Cu2NiSnO4 (No. 10), cobalt-on-copper substitution (site 2 of 2), 6.25% Co doping by GGA-PBEsol -> total spin magnetic moment of the cell 18 Bohr magnetons, maximum spin magnetic moment on a single atom 1.823 Bohr magnetons
GaAl3N2P2 (No. 156), (11-20) facet, 3.5 Å slab by r²SCAN -> mean distance to the closest neighbouring atom 1.975 Å, film thickness measured between the outermost atomic centers 2.667 Å, closest atom–atom distance 1.776 Å
V3W (No. 123), neutral vacant tungsten site, W-rich environment, 32 atoms per supercell by optB88-vdW (remark: doubtful: it includes the strain energy of another functional's geometry) -> formation energy 2.92 eV
Ti2W2CoPt3Si8 (No. 12) by r²SCAN -> density of states N(E) averaged over approximately EF ± 0.4 eV 0.425 states/eV per atom